Simulation summary

PBEsol ΔSCF on r2SCAN+rVV10 geometries predicts that an O atom (in C6H21HfN3O4Ta; bonded to Ta and Hf) of the adsorbed product of the step Ta-O-H* + Hf(NMe2)4 → Ta-O-Hf(NMe2)3* + HNMe2 (earlier: TaCl5 binds at O-H and loses Cl as HCl, then H2O replaces the grafted group's Cl with OH, releasing HCl (four times)) on α-cristobalite SiO2(101) with 4.9 single silanols per nm² (coverage 0.61 per nm²) (remark: its lab check passed, but had no case like this; the product may have lower forms) has a core-level O 1s binding energy (from the vacuum level of the adsorbate-free surface, calibrated to one measured line) of 536.35 eV and a core-level O 1s binding-energy shift (relative to the substrate's own line) of -1.59 eV.
PBEsol ΔSCF on r2SCAN+rVV10 geometries predicts that a surface O atom (bonded to 5 Al; 2.1 Å below the adsorbate-free surface's top heavy atom; one of 3 alike) beside the adsorbed product of the step SiMe3Cl → SiMe3* + Cl* on clean (0001) face of Al₂O₃ in the alpha phase (adsorption density 0.73 nm⁻²) (remark: its lab check passed, but had no case like this; the product may have lower forms) has a core-level O 1s binding energy (from the vacuum level of the adsorbate-free surface, calibrated to one measured line) of 535.96 eV and a core-level O 1s binding-energy shift (relative to the substrate's own line) of 0.50 eV.
r2SCAN ΔSCF on r2SCAN+rVV10 geometries predicts that a surface O atom (bonded to H and Si, and to Mo of the adsorbate; donating an H bond to O; level with the adsorbate-free surface's top heavy atom; one of 2 alike) beside the adsorbed product of the step O-H* + MoO2Cl2 → O-MoO2Cl* + HCl on 4H-SiC(0001) surface functionalized with one OH at each top-layer Si site (adsorption density 1.02 nm⁻²) (remark: its lab check passed, but had no case like this; an idealized termination; the product may have lower forms) has a core-level O 1s binding energy (from the vacuum level of the adsorbate-free surface, calibrated to one measured line) of 537.19 eV.
PBEsol ΔSCF on r2SCAN+rVV10 geometries predicts that a surface O atom (bonded to 3 Hf, and to Si of the adsorbate; 1.2 Å below the adsorbate-free surface's top heavy atom) beside reacted SiH3Cl (split into SiH3 (on Hf and O) and Cl (on Hf)) on monoclinic HfO₂(-111) hydroxylated to 2.3 bridged and 2.3 terminal OH groups/nm² (adsorption density 0.76 nm⁻²) (remark: its lab check passed, but had no case like this; other products may be lower) has a core-level O 1s binding energy (from the vacuum level of the adsorbate-free surface, calibrated to one measured line) of 535.84 eV and a core-level O 1s binding-energy shift (relative to the substrate's own line) of 0.49 eV.
PBEsol ΔSCF on r2SCAN+rVV10 geometries gives an O atom (in CHO; bonded to C, and to Ir of the surface) of reacted HCHO (split into CHO (on Ir) and H (on Ir)) on bare Ir(111) (coverage 0.98 per nm²) (remark: other products may be lower) a core-level O 1s binding energy (from the Fermi level, calibrated to one measured line) of 531.16 eV.
r2SCAN ΔSCF on r2SCAN+rVV10 geometries predicts that an O atom (bonded to C, and to 2 Mo of the surface) of intact adsorbed EtCOOH on p(2×1)-O/Mo(110) (0.5 ML, threefold hollow) (adsorption density 0.89 nm⁻²) (remark: its lab check passed, but had no case like this) has a core-level O 1s binding energy (from the Fermi level, calibrated to one measured line) of 532.91 eV.
PBEsol ΔSCF on r2SCAN+rVV10 geometries predicts that an O atom (bonded to 2 Si of the surface) of reacted MeSO3H (split into CH4O2S (with no bond to the surface) and O (on Si)) on Si(100)-(2×1):H,OH with one of each on every dimer and all OH along the same edge of the row (adsorption density 0.85 nm⁻²) (remark: its lab check passed, but had no case like this; other products may be lower) has a core-level O 1s binding energy (from the vacuum level of the adsorbate-free surface, calibrated to one measured line) of 535.72 eV.
r2SCAN ΔSCF gives an O atom (bonded to 2 Si at 1.62 Å with an angle of 139°; 4.4 Å into the amorphous SiO2 from the electrode's outer plane) in a stack of a-SiO₂ between two Mo(110) contacts (1.8 extra O/nm²) (remark: atoms' shifts narrowly missed their lab check; one small model of the interface; the stack has a lower, rebuilt form; the oxide's binding energies are probably too high) a core-level O 1s binding energy (from the Fermi level, calibrated to one measured line) of 532.85 eV.